| formula | symmetry | system | theory | remark | result | measured |
|---|---|---|---|---|---|---|
| Zr2Ta4Al7 | #166 | - | r2SCAN | - | formation energy -0.43 eV per atom | - |
| ThAgPO | #12 | - | r2SCAN | - | formation energy -1.97 eV per atom | - |
| CsNaO | #166 | scheme: MBD-FI, parts: layers | HSE06 without dispersion (on r2SCAN+rVV10's structures) | - | exfoliation energy in HSE06 without a dispersion term -1.4 meV/Å² | - |
| Cs4RbTh10Ga24 | #51 | - | r2SCAN+rVV10 | - | formation energy -0.59 eV per atom | - |
| LiCa4LaMg2S8 | #12 | - | r2SCAN | - | density 2.93 g/cm³; energy above competing phases 57 meV/atom; cohesive energy 4.68 eV/atom | - |
| Ba2CdTeO6 | Fm-3m | - | r2SCAN | no self-trapped carrier was found | electron self-trapping energy 0.00 eV | - |
| corundum-type cobaltic oxide | - | - | r2SCAN | - | net magnetic moment 0.00 μB per atom | - |
| Ra2BaSrRu2O9 | #194 | - | r2SCAN | - | largest atomic moment 1.42 μB; magnetisation 0.00 T; lead of parallel spins over the best other order -54 meV per magnetic atom | - |
| La2GaSe | #63 | - | r2SCAN | - | net magnetic moment 0.00 μB per atom | - |
| olivine-type NaLuSiO4 | - | - | PBEsol, at the ground state's structure | - | estimated depth of Ce³⁺'s 5d level below the conduction band 0.03 eV | - |
| tantalum triselenide | #11 | - | r2SCAN+D4 | - | net magnetic moment 0.00 μB per atom | - |
| Hg6InAs3Se12 | #160 | - | r2SCAN+rVV10 | - | formation energy -0.19 eV per atom | - |
| LiMg7GeV15O32 | #1 | - | r2SCAN+U | - | density 4.26 g/cm³; energy above competing phases 2 meV/atom | - |
| Zn20BeS20 | #1 | (010) surface | r2SCAN | - | surface energy 0.44 J/m² | - |
| 2H-tantalum disulfide | #194 | non-spin-polarized | r2SCAN+rVV10 | - | density 7.00 g/cm³; states at Fermi level 0.757 per eV per atom | TaS2 (hexagonal, P63/mmc): density = 6.86 g/cm³ |
| Sr2MgSe2F2 | #139 | (110) surface | r2SCAN | - | surface energy 0.25 J/m² | - |